Calculated properties

1. amorphous InGaZnO4 of low density (5.24 g/cm³), O atom (bonded to 3 In and 1 Ga; 3.53 Å from the defect) at interstitial H (charge +1; as a hydroxyl; nearest metals Ga at 2.5 Å, Zn at 2.7 Å, In at 2.9 Å, Ga at 3.0 Å and In at 3.0 Å): HSE06 on r2SCAN geometries (remark: such values missed their lab check; a learned potential made the glass) ¹⁷O quadrupole coupling constant (C_Q) -2.77 MHz